DFT results

When the reaction CH3* + H* → CH4(g) (recombinative desorption) at the two atoms of one dimer (Si-CH3 and Si-H) on otherwise Cl-covered Si(001)-2×1 (2.36 nm² cell) is calculated with HSE06-D3(BJ)//r²SCAN+rVV10 (remark: its k-points omit Γ, so the gap may be too wide; the reference surface relaxed to a lower form), the computed band gap of the thin slab before the reaction step (surface states included) is 2.29 eV, the position of the slab's highest filled level on the vacuum scale prior to the reaction step is -6.54 eV, the E_LUMO of the slab vs. vacuum (before the step) is -4.25 eV, the computed band gap Eg of the thin slab with surface states at the transition-state geometry is 1.89 eV, the computed electronic gap of the thin slab model with its surface states following the reaction and release of any volatile product is 1.55 eV and the post-reaction HOMO level of the slab relative to E_vac (any gaseous by-product removed) is -6.30 eV. When the etch step (*O)3SiH + HF(g) + H2O(g) → (*O)3SiF + H2(g) + H2O(g) (HF replacing H, with H2O as the proton's relay) on single-silanol-terminated (101) surface of α-cristobalite SiO2 with a hydroxyl density of 4.9 nm⁻² (1.63 nm² cell) is calculated with HSE06-D3(BJ)//r²SCAN+rVV10, the computed initial thin-slab band gap including surface states is 7.73 eV, the vacuum-referenced highest occupied eigenvalue of the slab prior to the step is -9.00 eV, the energy of the lowest unoccupied state of the initial slab, referenced to vacuum is -1.27 eV, the computed energy gap Eg of the thin slab with its surface states at the transition state is 6.74 eV, the computed gap between the highest occupied and lowest unoccupied levels of the thin slab, surface states included, after the step and loss of any gaseous product is 7.75 eV and the E_HOMO of the reacted slab (E_vac = 0, any gas product removed) is -9.15 eV. We ran HSE06-D3(BJ)//r²SCAN+rVV10 on the etch step (*N)2(*NH)Hf(NH2) + HF(g) + H2O(g) → (*N)2(*NH)HfF + H2O(g) + NH3(g) (HF replacing NH2, with H2O as the proton's relay; Hf in place of the reacting Si atom; the site also has a dative bond to *NH) on β-Si3N4(0001) with 6.0 NH2 and 6.0 NH per nm² (1.50 nm² cell) (remark: the saddle covers only a later part of the step; the saddle may be that of another motion) and found that its computed energy gap Eg of the thin slab with its surface states at the transition state is 4.31 eV.